At the r²SCAN level, Bi$_{2}$ScAlO$_{6}$ [P4/mmm] shows an electron effective mass m* of 0.20 mₑ. According to vdW-DF-C09, MgGeN$_{2}$ [R$\bar{3}$m] has a hole effective mass (harmonic mean over directions) of 0.679 mₑ, a Voigt–Reuss–Hill shear modulus of 155.7 GPa, a Young's modulus (Voigt–Reuss–Hill average) of 364.5 GPa, a c$_{11}$ of 439.2 GPa and a c$_{12}$ of 98.58 GPa. According to PBE+D3(BJ), 2H β-GaSe (at 1.5 GPa) (remark: doubtful) has an electron effective mass m* of 0.32 mₑ. When GaSe (hexagonal, P63/mmc) at ambient pressure is measured, the electron mass is 1.6 m_e (along c). At the PBE level, orthorhombic FeS$_{2}$ (+3% biaxial strain in the (001) plane, other dimensions held) shows an elastic strain energy of 25.39 meV atom⁻¹ and an avg. in-plane stress (+ = tension) of 9.489 GPa. According to PW91, Ba$_{2}$Pd$_{4}$PBi$_{3}$ [P4mm] (remark: doubtful: it includes the strain energy of another functional's geometry) has a formation energy of -0.57 eV per atom. At the PBE level, CdSnSe$_{2}$ [P4mm] shows an average DOS within approximately ±0.2 eV of the Fermi level of 0.208 states/eV per atom and a mean carrier speed at the Fermi energy of 4.381 10⁵ m/s. According to PET-OMAD-S+D3(BJ) (machine-learned potential), Ag$_{3}$AuI$_{4}$ [P3m1] has a bulk modulus K of 30 GPa. At the PBE level, Al4C2Sn [R3m] shows a formation energy of 0.08 eV per atom.